Computed values

Formula, Space group, Method, Result
Sn3La6O2, I4/mmm, DFT-r2SCAN, number of electrons in occupied 5p states per Sn atom 3.1; barycentre of the filled part of the Sn 5p band referenced to the Fermi energy -1.53 eV; number of electrons in occupied 2p states per O atom 4.7; barycentre of the filled part of the O 2p band referenced to the Fermi energy -5.14 eV
Zr3Sb5, P-4n2, DFT-r2SCAN, number of electrons in occupied 4d states per Zr atom 3.2; barycentre of the filled part of the Zr 4d band referenced to the Fermi energy -2.45 eV; number of electrons in occupied 5s states per Sb atom 1.6; barycentre of the filled part of the Sb 5s band referenced to the Fermi energy -9.79 eV; number of electrons in occupied 5p states per Sb atom 3.4; barycentre of the filled part of the Sb 5p band referenced to the Fermi energy -3.35 eV
Mn2Pt9In, P4/mmm, DFT-r2SCAN, number of electrons in occupied 3d states per Mn atom 5.5; barycentre of the filled part of the Mn 3d band referenced to the Fermi energy -2.87 eV; number of electrons in occupied 5d states per Pt atom 9.0; barycentre of the filled part of the Pt 5d band referenced to the Fermi energy -3.37 eV; number of electrons in occupied 5s states per In atom 1.2; barycentre of the filled part of the In 5s band referenced to the Fermi energy -6.59 eV
Fe2NiRh, Cmmm, DFT-r2SCAN, number of electrons in occupied 3d states per Fe atom 6.5; barycentre of the filled part of the Fe 3d band referenced to the Fermi energy -3.53 eV; number of electrons in occupied 3d states per Ni atom 8.8; barycentre of the filled part of the Ni 3d band referenced to the Fermi energy -2.42 eV; number of electrons in occupied 4d states per Rh atom 8.4; barycentre of the filled part of the Rh 4d band referenced to the Fermi energy -3.13 eV
Sn2Au9La3, Immm, DFT-r2SCAN, number of electrons in occupied 5d states per La atom 2.1; barycentre of the filled part of the La 5d band referenced to the Fermi energy -2.84 eV; number of electrons in occupied 4f states per La atom 0.2; barycentre of the filled part of the La 4f band referenced to the Fermi energy -2.24 eV; number of electrons in occupied 5d states per Au atom 9.6; barycentre of the filled part of the Au 5d band referenced to the Fermi energy -4.69 eV
Ni4Nb4TaP4, I4/m, DFT-r2SCAN, number of electrons in occupied 3p states per P atom 3.6; barycentre of the filled part of the P 3p band referenced to the Fermi energy -5.59 eV
GaRh5Mg2Si2, P4/mbm, DFT-r2SCAN, number of electrons in occupied 4d states per Rh atom 8.6; barycentre of the filled part of the Rh 4d band referenced to the Fermi energy -2.98 eV; number of electrons in occupied 4s states per Ga atom 1.2; barycentre of the filled part of the Ga 4s band referenced to the Fermi energy -7.41 eV; number of electrons in occupied 4p states per Ga atom 2.2; barycentre of the filled part of the Ga 4p band referenced to the Fermi energy -3.72 eV
AgZn3, Pmm2, DFT-r2SCAN, number of electrons in occupied 4d states per Ag atom 9.9; barycentre of the filled part of the Ag 4d band referenced to the Fermi energy -5.54 eV; number of electrons in occupied 3d states per Zn atom 10; barycentre of the filled part of the Zn 3d band referenced to the Fermi energy -7.87 eV
Y6AuZn2, Immm, DFT-r2SCAN, number of electrons in occupied 4d states per Y atom 2.2; barycentre of the filled part of the Y 4d band referenced to the Fermi energy -1.26 eV; number of electrons in occupied 5d states per Au atom 9.5; barycentre of the filled part of the Au 5d band referenced to the Fermi energy -4.83 eV; number of electrons in occupied 3d states per Zn atom 9.9; barycentre of the filled part of the Zn 3d band referenced to the Fermi energy -7.18 eV
C21H16O2S, P1, r²SCAN+rVV10, number of electrons in occupied 3p states per S atom 4.0; centre of gravity of the occupied S 3p states with respect to the top of the valence band -2.02 eV
Tl5Br2F3, C2/m, r²SCAN+rVV10, number of electrons in occupied 2p states per F atom 5.6; centre of gravity of the occupied F 2p states with respect to the top of the valence band -3.19 eV
KH3Se2O8, P2_1/c, DFT-r2SCAN, number of electrons in occupied 3p states per K atom 6.0; centre of gravity of the occupied K 3p states with respect to the top of the valence band -10.11 eV; number of electrons in occupied 1s states per H atom 0.4; centre of gravity of the occupied H 1s states with respect to the top of the valence band -7.06 eV; number of electrons in occupied 4p states per Se atom 1.5; centre of gravity of the occupied Se 4p states with respect to the top of the valence band -5.26 eV
Y2NiCu3Al4, P-4m2, DFT-r2SCAN, number of electrons in occupied 3p states per Al atom 2.5; barycentre of the filled part of the Al 3p band referenced to the Fermi energy -2.77 eV
Sn3Ru4Ti, I4/mmm, DFT-r2SCAN, number of electrons in occupied 5p states per Sn atom 2.6; barycentre of the filled part of the Sn 5p band referenced to the Fermi energy -4.86 eV
Y2CoIr3P4, P-4m2, DFT-r2SCAN, number of electrons in occupied 4d states per Y atom 2.2; barycentre of the filled part of the Y 4d band referenced to the Fermi energy -3.13 eV; number of electrons in occupied 3d states per Co atom 7.9; barycentre of the filled part of the Co 3d band referenced to the Fermi energy -2.07 eV; number of electrons in occupied 5d states per Ir atom 7.9; barycentre of the filled part of the Ir 5d band referenced to the Fermi energy -3.91 eV
Fe3AuN, Pm-3m, DFT-r2SCAN, number of electrons in occupied 3d states per Fe atom 6.6; barycentre of the filled part of the Fe 3d band referenced to the Fermi energy -2.98 eV; number of electrons in occupied 5d states per Au atom 9.7; barycentre of the filled part of the Au 5d band referenced to the Fermi energy -5.29 eV; number of electrons in occupied 2p states per N atom 4.4; barycentre of the filled part of the N 2p band referenced to the Fermi energy -6.54 eV
InTa2B, P6_3/mmc, DFT-r2SCAN, number of electrons in occupied 5d states per Ta atom 3.9; barycentre of the filled part of the Ta 5d band referenced to the Fermi energy -2.73 eV; number of electrons in occupied 5s states per In atom 1.1; barycentre of the filled part of the In 5s band referenced to the Fermi energy -5.80 eV; number of electrons in occupied 5p states per In atom 2.2; barycentre of the filled part of the In 5p band referenced to the Fermi energy -3.24 eV
Cr2Ca3Li4N6, C2/m, DFT-r2SCAN, number of electrons in occupied 3d states per Cr atom 4.4; barycentre of the filled part of the Cr 3d band referenced to the Fermi energy -3.68 eV; number of electrons in occupied 2p states per N atom 4.5; barycentre of the filled part of the N 2p band referenced to the Fermi energy -3.88 eV
UTlO3, Pm-3m, r²SCAN+U, number of electrons in occupied 6s states per Tl atom 1.8; centre of gravity of the occupied Tl 6s states with respect to the top of the valence band -3.25 eV; number of electrons in occupied 6p states per Tl atom 0.5; centre of gravity of the occupied Tl 6p states with respect to the top of the valence band -3.18 eV; number of electrons in occupied 6d states per U atom 1.6; centre of gravity of the occupied U 6d states with respect to the top of the valence band -4.17 eV
FrTlPb, Cm, DFT-r2SCAN, number of electrons in occupied 6p states per Pb atom 2.6; barycentre of the filled part of the Pb 6p band referenced to the Fermi energy -1.88 eV
In2Mg2La2Ba, R-3m, DFT-r2SCAN, number of electrons in occupied 5p states per Ba atom 6.0; barycentre of the filled part of the Ba 5p band referenced to the Fermi energy -14.38 eV; number of electrons in occupied 5d states per La atom 2.4; barycentre of the filled part of the La 5d band referenced to the Fermi energy -1.62 eV; number of electrons in occupied 4f states per La atom 0.1; barycentre of the filled part of the La 4f band referenced to the Fermi energy -0.98 eV
Ti3GaCN, P-3m1, DFT-r2SCAN, number of electrons in occupied 3d states per Ti atom 2.7; barycentre of the filled part of the Ti 3d band referenced to the Fermi energy -2.88 eV; number of electrons in occupied 4s states per Ga atom 1.2; barycentre of the filled part of the Ga 4s band referenced to the Fermi energy -6.12 eV; number of electrons in occupied 4p states per Ga atom 2.3; barycentre of the filled part of the Ga 4p band referenced to the Fermi energy -2.73 eV
CsNaAl2Br8, R-3, r²SCAN+rVV10, number of electrons in occupied 5p states per Cs atom 6.0; centre of gravity of the occupied Cs 5p states with respect to the top of the valence band -6.22 eV; number of electrons in occupied 3p states per Al atom 1.6; number of electrons in occupied 4p states per Br atom 5.5; centre of gravity of the occupied Br 4p states with respect to the top of the valence band -1.17 eV
Ti3AlN4, Pm-3m, DFT-r2SCAN, number of electrons in occupied 3p states per Al atom 0.8; barycentre of the filled part of the Al 3p band referenced to the Fermi energy -7.32 eV; number of electrons in occupied 3d states per Ti atom 2.5; barycentre of the filled part of the Ti 3d band referenced to the Fermi energy -4.29 eV; number of electrons in occupied 2p states per N atom 4.3; barycentre of the filled part of the N 2p band referenced to the Fermi energy -5.77 eV